Computed values

| formula | symmetry | method | shear modulus G [GPa] | modulus of elasticity in tension [GPa] |
|---|---|---|---|---|
| tetragonal PdTeI | P4_2/mmc | r²SCAN | 16 | 40 |